Calculated properties

Compound, Symmetry, Functional, Result
AgF3, #204, r2SCAN, mean Bader basin volume (Ag) 12.2 Å³; mean Bader basin volume (F) 15.4 Å³
AgSn, #63, r2SCAN, mean Bader basin volume (Ag) 20.1 Å³; mean Bader basin volume (Sn) 24.2 Å³
ZrTi2Ni2Pd2As4, Pm, r2SCAN, mean Bader basin volume (Zr) 13.6 Å³; mean Bader basin volume (Ti) 10.5 Å³; mean Bader basin volume (Ni) 12.8 Å³; mean Bader basin volume (Pd) 17.7 Å³; mean Bader basin volume (As) 20.5 Å³
YPS, #129, r2SCAN, mean Bader basin volume (Y) 13.7 Å³; mean Bader basin volume (P) 20.5 Å³; mean Bader basin volume (S) 24.1 Å³
TaNi2Te2, #62, r²SCAN+rVV10, mean Bader basin volume (Ni) 12.5 Å³; mean Bader basin volume (Ta) 13.9 Å³; mean Bader basin volume (Te) 30.0 Å³
CaLaNi8B2, P6/mmm, r2SCAN, mean Bader basin volume (Ca) 11.5 Å³; mean Bader basin volume (La) 19.7 Å³; mean Bader basin volume (Ni) 12.8 Å³; mean Bader basin volume (B) 7.9 Å³
CaNi2GeP, I4mm, r2SCAN, mean Bader basin volume (Ca) 12.6 Å³; mean Bader basin volume (Ni) 13.2 Å³; mean Bader basin volume (Ge) 18.4 Å³; mean Bader basin volume (P) 18.7 Å³
KCaI2Br, #11, r²SCAN+rVV10, mean Bader basin volume (K) 22.7 Å³; mean Bader basin volume (Ca) 14.6 Å³; mean Bader basin volume (I) 52.9 Å³; mean Bader basin volume (Br) 45.2 Å³
CuSbOS, #129, r2SCAN, mean Bader basin volume (Cu) 11.8 Å³; mean Bader basin volume (Sb) 16.6 Å³; mean Bader basin volume (O) 11.7 Å³; mean Bader basin volume (S) 20.6 Å³
Ba2H2Po, #139, r²SCAN+rVV10, mean Bader basin volume (Ba) 28.3 Å³; mean Bader basin volume (H) 13.5 Å³; mean Bader basin volume (Po) 53.2 Å³
La3Pd2Cu, P4/mmm, r2SCAN, mean Bader basin volume (La) 22.9 Å³; mean Bader basin volume (Pd) 27.3 Å³; mean Bader basin volume (Cu) 24.1 Å³
KGeSe3, P-1, r²SCAN+rVV10, mean Bader basin volume (K) 22.5 Å³; mean Bader basin volume (Ge) 15.3 Å³; mean Bader basin volume (Se) 35.6 Å³
FePt5Cu2, I4/mmm, r2SCAN, mean Bader basin volume (Fe) 9.4 Å³; mean Bader basin volume (Pt) 16.5 Å³; mean Bader basin volume (Cu) 10.2 Å³
Ba2Pd3AgSb4, #115, r²SCAN+rVV10, mean Bader basin volume (Ba) 26.0 Å³; mean Bader basin volume (Pd) 22.3 Å³; mean Bader basin volume (Ag) 21.1 Å³; mean Bader basin volume (Sb) 26.7 Å³
KAg2NpBr8, P-1, r²SCAN+U, mean Bader basin volume (K) 23.8 Å³; mean Bader basin volume (Ag) 21.2 Å³; mean Bader basin volume (Np) 19.4 Å³; mean Bader basin volume (Br) 38.5 Å³
CsRbSnCl4, I4mm, r²SCAN+rVV10, mean Bader basin volume (Cs) 40.8 Å³; mean Bader basin volume (Rb) 30.8 Å³; mean Bader basin volume (Sn) 20.6 Å³; mean Bader basin volume (Cl) 36.3 Å³
Hf2ZrNi4Bi2Sb2, #121, r2SCAN, mean Bader basin volume (Hf) 14.7 Å³; mean Bader basin volume (Zr) 15.1 Å³; mean Bader basin volume (Ni) 16.6 Å³; mean Bader basin volume (Bi) 30.7 Å³; mean Bader basin volume (Sb) 26.9 Å³
AsSe2, #12, r²SCAN+rVV10, mean Bader basin volume (As) 18.9 Å³; mean Bader basin volume (Se) 28.9 Å³
HfCu4Be, #160, r2SCAN, mean Bader basin volume (Hf) 13.4 Å³; mean Bader basin volume (Cu) 14.3 Å³; mean Bader basin volume (Be) 3.7 Å³
K2NpPuBr8, #2, r²SCAN+U, mean Bader basin volume (K) 22.5 Å³; mean Bader basin volume (Np) 22.7 Å³; mean Bader basin volume (Pu) 22.0 Å³; mean Bader basin volume (Br) 45.1 Å³
ScHf2Ni9, #166, r2SCAN, mean Bader basin volume (Sc) 10.8 Å³; mean Bader basin volume (Hf) 13.5 Å³; mean Bader basin volume (Ni) 13.0 Å³
BaGa2UCl8, #47, r²SCAN+rVV10, mean Bader basin volume (Ba) 26.1 Å³; mean Bader basin volume (Ga) 22.8 Å³; mean Bader basin volume (U) 19.0 Å³; mean Bader basin volume (Cl) 29.6 Å³
La2ZnAs4, I-4m2, r2SCAN, mean Bader basin volume (La) 21.6 Å³; mean Bader basin volume (Zn) 15.1 Å³; mean Bader basin volume (As) 27.3 Å³
Cu13Si2, #2, r2SCAN, mean Bader basin volume (Cu) 11.3 Å³; mean Bader basin volume (Si) 13.0 Å³
Ba2PtAuZn6, Fm-3m, r2SCAN, mean Bader basin volume (Ba) 29.2 Å³; mean Bader basin volume (Pt) 26.5 Å³; mean Bader basin volume (Au) 27.2 Å³; mean Bader basin volume (Zn) 21.0 Å³
In7Sn2, #162, r2SCAN, mean Bader basin volume (In) 26.1 Å³; mean Bader basin volume (Sn) 28.3 Å³
ScTi2Ta, #123, r2SCAN, mean Bader basin volume (Sc) 14.7 Å³; mean Bader basin volume (Ti) 17.8 Å³; mean Bader basin volume (Ta) 27.6 Å³
KBa3IrO6, R-3c, r2SCAN, mean Bader basin volume (K) 17.6 Å³; mean Bader basin volume (Ba) 24.1 Å³; mean Bader basin volume (Ir) 11.3 Å³; mean Bader basin volume (O) 14.2 Å³
In8Bi, #139, r2SCAN, mean Bader basin volume (In) 26.8 Å³; mean Bader basin volume (Bi) 31.6 Å³
TiNb2AuN, #123, r2SCAN, mean Bader basin volume (Ti) 10.3 Å³; mean Bader basin volume (Nb) 14.5 Å³; mean Bader basin volume (Au) 24.9 Å³; mean Bader basin volume (N) 10.1 Å³
SrAu2Zn, #62, r2SCAN, mean Bader basin volume (Sr) 18.6 Å³; mean Bader basin volume (Au) 26.9 Å³; mean Bader basin volume (Zn) 14.8 Å³
CdBeSe2, #122, r2SCAN, mean Bader basin volume (Cd) 21.1 Å³; mean Bader basin volume (Be) 2.4 Å³; mean Bader basin volume (Se) 32.6 Å³